InAgI2 in C2/m | DFT-HSE06 | calculated direct gap E_g^dir 2.30 eV | calculated band gap including spin-orbit coupling 2.22 eV | calculated direct band gap with SOC 2.22 eV
PdCs2Br4 in P4/mmm | r²SCAN+rVV10 shifted to the HSE06 gap | refractive index n (λ → ∞) 1.77 | high-frequency dielectric constant 3.13 | refractive index at a wavelength of 589 nm 1.82 | Δn(λ → ∞) 0.203 | birefringence at 589 nm 0.252 | Abbe number (ν_d) 17